DFT results

According to r²SCAN+rVV10, orthorhombic GaSmSb₂ (C222₁, orthorhombic) has a bulk modulus of 69 GPa.

According to r²SCAN+rVV10, orthorhombic ScMgYSe₄ (Imma, orthorhombic) has a mean Bader charge (Y) of 1.97 e, a mean Bader charge (Mg) of 1.66 e, a mean Bader charge (Sc) of 1.83 e and a mean Bader charge (Se) of -1.37 e.

At the DFT (r2SCAN) level, monoclinic TiCr₂Se₄ (Cm, monoclinic) shows a states at the Fermi level of 0.25 per eV per atom.

At the r²SCAN+rVV10 level, monoclinic Ca₆As₃P (P2₁/c, monoclinic) shows a mean Bader charge (Ca) of 1.41 e, a mean Bader charge (As) of -2.11 e and a mean Bader charge (P) of -2.14 e.

According to DFT (r2SCAN), orthorhombic Ag₄Sr₃Ba₃ (Amm2, orthorhombic) has a unscreened plasma energy of free electrons of 2.09 eV, a least unscreened plasma energy over polarisations of 1.93 eV, a lowest plasmon of 8.03 eV, a plasmonic quality −ε1/ε2 at 633 nm of 0.86, a sunlight absorbed by an opaque piece of 38 % and a daylight through a 10 nm film of 50 %.

According to hybrid DFT (HSE06), monoclinic Mn₃Zn₂LiO₈ (C2/m, monoclinic) has a sizes of the largest moments within atomic spheres (Mn) of 3.32 μB.

At the DFT (r2SCAN) level, monoclinic Pt₃Sr₂O₈ (C2/m, monoclinic) shows a distance to the next valence band of 0.23 eV.

At the DFT (r2SCAN) level, tetragonal Ni₂MnCr (I-4m2, tetragonal) shows a states at the Fermi level per eV per atom of its element (Cr 3d) of 1.02, a states at the Fermi level per eV per atom of its element (Mn 3d) of 0.38 and a states at the Fermi level per eV per atom of its element (Ni 3d) of 1.18.

According to DFT (r2SCAN), orthorhombic Co₂TaSc₂ (Immm, orthorhombic) has a quadrupole coupling size (Ta) of 2104 MHz, a highest NQR line (Ta) of 432 MHz, a field gradient Vzz (Co) of 0.78 ×10²¹ V/m², a field gradient's asymmetry (Co) of 0.66, a quadrupole coupling size (Co) of 7.95 MHz and a highest NQR line (Co) of 1.62 MHz.

At the DFT (r2SCAN) level, Sc5Mg2Pt2Ag (P4/mbm) shows a width of hyperbolic range of 0.00 eV and a mean interband ε2 from 800 to 2500 nm of 37.

According to r²SCAN+U, monoclinic MnY₂F₈ (C2/m, monoclinic) has a net moment of 0.0 μB per atom.

At the DFT (r2SCAN) level, monoclinic Ru₃Co₃Y₂B₄ (P2/m, monoclinic) shows an elastic constant (C11) of 362 GPa, an elastic constant (C12) of 121 GPa, an elastic constant (C13) of 142 GPa, an elastic constant (C22) of 378 GPa, an elastic constant (C23) of 131 GPa and an elastic constant (C33) of 368 GPa.

According to DFT (r2SCAN), cubic Gd₃CCl₃ (I4₁32, cubic) has a field gradient Vzz (Gd) of 12.2 ×10²¹ V/m², a field gradient's asymmetry (Gd) of 0.83, a quadrupole coupling size (Gd) of 376 MHz, a highest NQR line (Gd) of 209 MHz, a field gradient Vzz (C) of -0.18 ×10²¹ V/m² and a field gradient's asymmetry (C) of 0.57.

At the r²SCAN+rVV10 level, tetragonal CuCs₂Br₇ (I4/mmm, tetragonal) shows an electrons per atom (filled shells, Cs 5p) of 6.0, a band centre from the valence band top (filled shells, Cs 5p) of -6.89 eV, an electrons per atom (filled shells, Cu 3d) of 9.4, a band centre from the valence band top (filled shells, Cu 3d) of -2.64 eV, an electrons per atom (filled shells, Br 4p) of 5.3 and a band centre from the valence band top (filled shells, Br 4p) of -1.73 eV.

According to r²SCAN+rVV10, monoclinic C₁₂H₁₄Cl₄CuF₂N₂ (P2₁/c, monoclinic) has a hole mass (along c) of 1.1 m_e and a hole mass (along b) of 1.2 m_e.

According to DFT (r2SCAN), tetragonal Au₃AgMg₂ (P4/mmm, tetragonal) has a shear modulus of 25.0 GPa, a Young's modulus of 69.3 GPa, a Poisson ratio of 0.39, a density of 11.9 g/cm³, a hydrostatic bulk modulus of 102 GPa and a universal anisotropy index of 8.9.